DFT results

1. H-terminated AlN(000-1), reaction GaCH3(g) + H* → GaH(CH3)* (insertion in a surface bond) at a surface N atom, 3/4 ML H, 1.00 nm² supercell: r2SCAN+rVV10 Ga–N distance for the bond formed in the reaction, in the product 2.08 Å, Ga–H distance for the bond formed in the reaction, in the product 1.58 Å